Q: What does HISS give for cubic Ca4Fe (Pm-3m) (lattice parameters set to Ca4Pt values) (remark: doubtful: the run may have ended in a false, metastable or unconverged electronic or spin state; without LO-TO splitting)?
A: The maximum zone-center phonon frequency (no LO-TO splitting) is 237 cm-1.